Calculated properties

* ordered WSe0.5Te1.5 (P-3m1): PET-MAD-S 1.6 (machine-learned potential) (remark: doubtful: it includes the strain energy of another functional's geometry) energy relative to the P3m1 order with 7% unlike pairs -0.670 meV/atom